Simulation summary

Calculations on one HF molecule on free-standing monolayer 1H-MoS2 with a hole of one ring (three Mo and three S columns) with RPBE-D3(0) on r2SCAN+rVV10 geometries (remark: r2SCAN+rVV10 missed its lab check on the few such cases measured; the empty sheet may be in a higher spin state; one such state, which may not be the lowest) yield an energy relative to the free gas (dissociated and chemisorbed) of -1.93 eV. With RPBE-D3(0) on r2SCAN+rVV10 geometries, we obtain for one HF molecule on free-standing graphene with a four-atom hole (one C and its three neighbours) (remark: r2SCAN+rVV10 missed its lab check on the few such cases measured; partly strain, at r2SCAN+rVV10's lattice constant) an energy relative to the free gas (at the transition state for passing through) of 2.59 eV. With r2SCAN+rVV10, we obtain for an isolated Ar atom on unsupported monolayer WSe$_{2}$ (1H phase) with one upper-surface Se vacancy (remark: r2SCAN+rVV10 missed its lab check on the few such cases measured; bonds of the sheet break open; new bonds form within the sheet) an energy relative to the free gas (at the transition state for passing through) of 8.95 eV and a barrier to pass through the sheet from its physisorption well on the upper side of 9.04 eV. Calculations on one He atom on free-standing 1H-MoS$_{2}$ monolayer doped with one O on an upper-face S site with r2SCAN+rVV10 (remark: r2SCAN+rVV10 missed its lab check on the few such cases measured) yield an energy relative to the free gas (at the transition state for passing through) of 5.46 eV, an adsorption energy (in its physisorption well on the upper side, negative if bound) of -0.019 eV and a barrier to pass through the sheet from its physisorption well on the upper side of 5.48 eV. Calculations on one CO2 molecule on free-standing monolayer h-BN with a 13-atom hole (the three rings about one B) whose 9 rim atoms each carry one H with rev-vdW-DF2 on r2SCAN+rVV10 geometries (remark: r2SCAN+rVV10 missed its lab check on the few such cases measured; partly strain, at r2SCAN+rVV10's lattice constant; only a gas that has settled in a well meets a barrier) yield an energy relative to the free gas (at the transition state for passing through) of -0.148 eV. Calculations on one O2 molecule on free-standing pristine monolayer InSe with RPBE-D3(0) on r2SCAN+rVV10 geometries (remark: r2SCAN+rVV10 missed its lab check on the few such cases measured; the gas bonds to the opening on its way, and may stay there; the molecule can also react with the sheet; partly strain, at r2SCAN+rVV10's lattice constant) yield an energy relative to the free gas (at the transition state for passing through) of 3.09 eV and a barrier to pass through the sheet from its physisorption well of 3.16 eV. With r2SCAN+rVV10, we obtain for an isolated Ar atom on unsupported monolayer MoSe$_{2}$ (1H phase) with one upper-surface Se vacancy (remark: r2SCAN+rVV10 missed its lab check on the few such cases measured; bonds of the sheet break open; new bonds form within the sheet) an energy relative to the free gas (at the transition state for passing through) of 8.04 eV and a barrier to pass through the sheet from its physisorption well on the upper side of 8.19 eV.